DFT results

AlTiSiN [P63mc], (11-20) surface, 7.1 Å film by SOGGA (remark: doubtful: it includes the strain energy of another functional's geometry) → γ_surf 1.17 J/m2
Y₆RuSb₂ [#189], (101̄0) surface, 7.0 Å film by HSE12s (remark: doubtful: it includes the strain energy of another functional's geometry) → γ_surf 0.87 J/m2
Zr2V3Pt [P63/mmc], (10-10) surface, 4.4 Å film by WC (remark: doubtful: it includes the strain energy of another functional's geometry) → γ_surf 2.59 J/m2
LaSc₅Zn₄ [#123], (1 0 1) surface, 6.5 Å film by vdW-DF3-opt2 (remark: doubtful: it includes the strain energy of another functional's geometry) → γ_surf 1.49 J/m2
Hf₂CN₄ [#164], (101̄1) surface, 14.2 Å film by SevenNet-0 (machine-learned potential) → γ_surf 0.84 J/m2
Ta₂VRu₅ [#55], (1 0 0) surface, 13.3 Å film by BEEF-vdW (remark: doubtful: it includes the strain energy of another functional's geometry) → γ_surf 2.95 J/m2
Ba₂CoB₂O₆ [#12], (0 1 0) surface, 7.9 Å film by HSE06 (remark: not the ground state) → γ_surf 0.81 J/m2
MgInAl [#129], (1 0 0) surface, 7.7 Å film by r2SCAN+rVV10 → γ_surf 0.82 J/m2
Ba₃Mg₂As₄ [#12], (0 1 0) surface, 4.5 Å film by r²SCAN → γ_surf 0.71 J/m2
PdAg₄Sn [#12], (1 1 0) surface, 7.6 Å film by HSE06 (remark: doubtful: it includes the strain energy of another functional's geometry) → γ_surf 0.85 J/m2
CdSn₃Se₄ [#166], (101̄0) surface, 3.6 Å film by PET-OMat-S (machine-learned potential) → γ_surf 0.27 J/m2
Ni₂ZnAl₂ [#164], (0001) surface, 14.6 Å film by PET-OMat-S (machine-learned potential) → γ_surf 1.59 J/m2
SrNi2Ge [R-3m], (11-20) surface, 4.1 Å film by OFR2 (remark: doubtful: it includes the strain energy of another functional's geometry) → γ_surf 1.21 J/m2
Mg₂AgGaSe₄ [#121], (1 0 0) surface, 11.9 Å film by PET-OMat-S (machine-learned potential) → γ_surf 0.60 J/m2
CrNi₅ [#189], (101̄0) surface, 7.4 Å film by PBEsol → γ_surf 2.85 J/m2
In₂AsSb [#129], (1 0 0) surface, 8.5 Å film by PBEsol → γ_surf 0.39 J/m2
HfCu₄Zn₄ [#139], (1 0 0) surface, 12.6 Å film by vdW-DF2 (remark: doubtful: it includes the strain energy of another functional's geometry) → γ_surf 0.78 J/m2
MgLaNO [#29], (1 0 0) surface, 8.5 Å film by SevenNet-l3i5 (machine-learned potential) → γ_surf 0.79 J/m2
ZrNb₃CN₃ [#156], (112̄0) surface, 6.1 Å film by r²SCAN → γ_surf 2.74 J/m2
W4Mn [I4/m], (100) surface, 10.3 Å film by SevenNet-0 (machine-learned potential) → γ_surf 3.64 J/m2
MnPt2Zn8 [Immm], (001) surface, 10.5 Å film by HSE06 (remark: not the ground state; doubtful: it includes the strain energy of another functional's geometry) → γ_surf 1.44 J/m2
Ni₈Al [#139], (0 0 1) surface, 7.0 Å film by HSE06 (remark: doubtful: it includes the strain energy of another functional's geometry) → γ_surf 1.78 J/m2
Ba₃Pd₂Cu₂ [#12], (0 1 0) surface, 6.6 Å film by HSE06 (remark: doubtful: it includes the strain energy of another functional's geometry) → γ_surf 0.68 J/m2
rubidium calcium chloride [#161], (112̄0) surface, 7.5 Å film by BEEF-vdW (remark: doubtful: it includes the strain energy of another functional's geometry) → γ_surf 0.29 J/m2
CaMg₂AsSb [#156], (112̄0) surface, 6.7 Å film by PBEsol → γ_surf 0.79 J/m2
TmFe₄Si₂ [#136], (1 0 0) surface, 6.9 Å film by MACE-MPA-0 (machine-learned potential) → γ_surf 2.14 J/m2
MoIr2 [Cmcm], (010) surface, 14.3 Å film by r2SCAN+rVV10+SOC (remark: doubtful: it includes the strain energy of another functional's geometry) → γ_surf 3.79 J/m2
YbAuIn2 [Cmcm], (001) surface, 11.3 Å film by HSE06 (remark: doubtful: it includes the strain energy of another functional's geometry) → γ_surf 0.96 J/m2
Y₆AlSb₂ [#189], (101̄0) surface, 21.2 Å film by HSEsol (remark: doubtful: it includes the strain energy of another functional's geometry) → γ_surf 0.91 J/m2
MgHg4SeTe4 [Imm2], (010) surface, 6.8 Å film by r²SCAN → γ_surf 0.23 J/m2
Ag₂ZnF₅ [#63], (0 0 1) surface, 5.3 Å film by r2SCAN+D3(BJ) → γ_surf 0.43 J/m2
AuAg [#187], (112̄0) surface, 4.3 Å film by WC (remark: doubtful: it includes the strain energy of another functional's geometry) → γ_surf 1.31 J/m2